First-principles data

| Crystal | Space group | Method | Modulus of rigidity [GPa] | Modulus of elasticity in tension [GPa] |
|---|---|---|---|---|
| orthorhombic TaCoB$_2$ | Pnma | r²SCAN | 194 | 483 |